Simulation summary

When the C_B–N_B pair in h-BN (at the measured lattice, charge 0, spin 1/2, about C1 symmetry, nucleus: B with 3 N at 1.45 to 1.47 Å, 2.49 Å from the atom with the most spin) is calculated with PBEsol on HSE06 geometries, the ¹¹B Fermi contact term A_iso is 12.3 MHz, the ¹¹B anisotropic hyperfine constant b (A∥ = a + 2b) is 2.54 MHz, the ¹¹B nuclear quadrupole coupling eQV_zz/h is 3.13 MHz and the Voronoi spin population of the atom is 0.037 electrons.
When the As_Si–B_C pair in 4H-CSi (4H polytype, charge +1, spin 1/2, on the quasi-cubic site of C and the quasi-cubic site of Si, about C1 symmetry, nucleus: B with 3 Si at 1.93 to 2.00 Å and 1 As at 1.94 Å, part of the defect and with the most spin) is calculated with DFT-HSE06 (remark: probably depends on the cell's size; in a test radical the isotropic part was over 25% off the all-electron value), the ¹¹B Fermi contact term A_iso is 9.72 MHz and the ¹¹B anisotropic hyperfine constant b (A∥ = a + 2b) is 21.4 MHz.